Crystal	Case	Method	Remark	Shortest bond length Ir-Ir [Å]	Longest bond length Ir-Ir [Å]	Bond length Ir-N (to the adsorbate) [Å]
O-covered Ir(111) (0.25 ML, fcc sites, 2×2)	surface Ir atom (bonded to 9 Ir, and to N of the adsorbate; 1.1 Å below the adsorbate-free surface's top heavy atom) beside intact adsorbed SiH3(NMe2), surface coverage 0.98 nm⁻²	r2SCAN+rVV10	at best metastable, as a reacted form is lower	2.72	2.83	2.28